compound & space group & theory & volume [Å^3/atom] \\
\hline
FeMgMo₂O₈ & P2 & r2SCAN+U & 11.0 \\